Calculated properties

We ran RPBE on rescaled r²SCAN geometries on a substrate-free layer, 0.64 nm thick, parallel to the (010) plane of AlCu3 in #59 (with a the shorter of a and b, 5 atomic layers, both terminations Al/Cu, 300 K, current flowing along [100]) (remark: not checked against measurements) and found that its width-normalised Sharvin conductance G_Sh/W is 9.39 G₀/nm, its area-specific ballistic conductance G_bal/A is 1.11 ×10¹⁵ S/m², its ballistic conductance per unit area normalised by its bulk value is 1.09 and its σ/σ_bulk (same constant τ) is 0.913. When a substrate-free layer, 0.77 nm thick, parallel to the (010) plane of rhodium silicide (RhSi) in #62 (5-layer slab at 300 K, current in the [001] direction) is calculated with r2SCAN meta-GGA (remark: not checked against measurements; magnetic here, unlike the bulk, perhaps spuriously; functionals differ widely on its moments), the width-normalized ballistic conductance at ΔE_F = -0.2 eV is 2.75 G₀/nm, the width-normalized ballistic conductance at ΔE_F = -0.1 eV is 2.86 G₀/nm, the width-normalized ballistic conductance at ΔE_F = +0.1 eV is 3.05 G₀/nm and the width-normalized ballistic conductance at ΔE_F = +0.2 eV is 3.20 G₀/nm. When a substrate-free layer, 0.59 nm thick, parallel to the (001) plane of tantalum arsenide (TaAs) in #109 (4 atomic planes, different top and bottom terminations (top: Ta), ordered array of 8.4 H adatoms per nm² on the upper surface, at 300 K, current flow in the poorer-conducting in-plane ⟨100⟩ direction) is calculated with PBEsol + non-self-consistent spin-orbit coupling on rescaled r²SCAN geometries (remark: not checked against measurements; functionals differ widely on its moments; run without spin, though it may be magnetic), the width-normalized ballistic conductance at ΔE_F = -0.2 eV is 3.05 G₀/nm, the width-normalized ballistic conductance at ΔE_F = -0.1 eV is 3.22 G₀/nm, the width-normalized ballistic conductance at ΔE_F = +0.1 eV is 3.16 G₀/nm and the width-normalized ballistic conductance at ΔE_F = +0.2 eV is 2.08 G₀/nm. We ran RPBE on rescaled r²SCAN geometries on a substrate-free layer, 1.3 nm thick, parallel to the (0001) plane of tantalum nitride (TaN) in #187 (9 atomic layers thick, Ta-terminated top and bottom, top side covered with 6.7 ordered F adatoms per nm², current in the [11-20] direction at 300 K) (remark: not checked against measurements; a slightly lower magnetic state may exist) and found that its width-normalized ballistic conductance at ΔE_F = -0.2 eV is 6.84 G₀/nm, its width-normalized ballistic conductance at ΔE_F = -0.1 eV is 6.01 G₀/nm, its width-normalized ballistic conductance at ΔE_F = +0.1 eV is 4.46 G₀/nm and its width-normalized ballistic conductance at ΔE_F = +0.2 eV is 3.56 G₀/nm. We ran RPBE on rescaled r²SCAN geometries on a substrate-free layer, 1.16 nm thick, parallel to the (0001) plane of titanium (Ti) in #194 (5-layer slab at 300 K, current in the [11-20] direction) (remark: not checked against measurements; functionals differ widely on its moments) and found that its width-normalized ballistic conductance at ΔE_F = -0.2 eV is 10.0 G₀/nm, its width-normalized ballistic conductance at ΔE_F = -0.1 eV is 8.69 G₀/nm, its width-normalized ballistic conductance at ΔE_F = +0.1 eV is 10.6 G₀/nm and its width-normalized ballistic conductance at ΔE_F = +0.2 eV is 14.5 G₀/nm. We ran PBEsol on rescaled r²SCAN geometries on a substrate-free layer, 1.14 nm thick, parallel to the (110) plane of tungsten disilicide (WSi2) in #139 (5-atomic-layer slab, ordered F adsorption on the top side at a coverage of 5.6 × 10¹⁴ atoms/cm², conduction along [1-1-1] at 300 K) (remark: not checked against measurements; functionals differ widely on its moments) and found that its width-normalised Sharvin conductance G_Sh/W is 7.23 G₀/nm, its area-specific ballistic conductance G_bal/A is 0.494 ×10¹⁵ S/m², its ballistic conductance per unit area normalised by its bulk value is 2.94, its σ/σ_bulk (same constant τ) is 1.40 and its fraction of the adsorbate-free film's ballistic conductance along the same lattice direction is 1.10. We ran PBEsol + non-self-consistent spin-orbit coupling on rescaled r²SCAN geometries on a substrate-free layer, 3.9 nm thick, parallel to the (100) plane of AlPt in #198 (slab of 32 atomic layers ending in Al/Pt on each side, both truncated 0.92 Å above the next Al/Pt plane, 300 K, current flow along the in-plane <100> axis of lower conductance) (remark: not checked against measurements) and found that its width-normalised Sharvin conductance G_Sh/W is 7.67 G₀/nm, its area-specific ballistic conductance G_bal/A is 0.153 ×10¹⁵ S/m², its ballistic conductance per unit area normalised by its bulk value is 0.772 and its σ/σ_bulk (same constant τ) is 0.755. When a substrate-free layer, 3.14 nm thick, parallel to the (001) plane of iridium monosilicide (IrSi) in #62 (40 atomic layers thick, terminated on each side by Si 0.89 Å above the next Ir plane before relaxation, current in the [010] direction at 300 K) is calculated with r2SCAN meta-GGA (remark: not checked against measurements), the width-normalized ballistic conductance at ΔE_F = -0.2 eV is 22.5 G₀/nm, the width-normalized ballistic conductance at ΔE_F = -0.1 eV is 25.5 G₀/nm, the width-normalized ballistic conductance at ΔE_F = +0.1 eV is 25.9 G₀/nm and the width-normalized ballistic conductance at ΔE_F = +0.2 eV is 25.1 G₀/nm.